r2SCAN predicts that AlCo2Mn2Ti2Ge (P-4m2, tetragonal) (remark: doubtful) has an electronic density of states near the Fermi level (within about 0.2 eV) of 0.907 states/eV per atom, a spin polarization ratio near the Fermi energy of -48.01 %, an elastic stiffness c11 of 164.7 GPa, an elastic stiffness c12 of 91.41 GPa, an elastic stiffness c13 of 112.7 GPa and an elastic stiffness c33 of 146.2 GPa.
PBEsol gives NbPt (P2/m) (on the lattice of NbRh) a 589 nm reflectivity of 59.63 %, an index of refraction at 589 nm of 3.521, an extinction coefficient k at 589 nm of 3.801, an index of refraction at 193 nm of 1.694 and an extinction coefficient k at 193 nm of 2.548.
PBEsol predicts that CuPdCo4 (P-6, hexagonal) (+1.6% [11-20] uniaxial strain, lateral dimensions fixed) has a magnetic moment of 1.20 μB per atom.
r2SCAN gives Ga4NiRu2Y (R-3m, rhombohedral) an elastic stiffness c33 of 157.9 GPa, an elastic stiffness c44 of 61.25 GPa, a Poisson's ratio νH in the Hill approximation of 0.309, a polycrystalline longitudinal elastic wave velocity vl of 4.996 km/s, a speed of sound (shear waves, polycrystal) of 2.626 km/s and a Debye temperature from elastic constants of 348.1 K.
r2SCAN gives PdGe (Cmcm) (remark: doubtful) a mean carrier speed at the Fermi energy of 6.651 10⁵ m/s.
r2SCAN+rVV10 predicts that HfN (P63/mmc) (-2.25% uniaxial strain along [0001], other dimensions held) (remark: doubtful) has a mean carrier speed at the Fermi energy of 5.247 10⁵ m/s.
HSE06 predicts that MnMg6As2 (P-62m, hexagonal) (+0.75% uniaxial strain parallel to [0001]) has a theoretical VBM–CBM gap of 0.00 eV.
SCAN predicts that Al8N2AsP3Sb2 (C2) (remark: doubtful: it includes the strain energy of another functional's geometry) has an E_f of -0.65 eV per atom.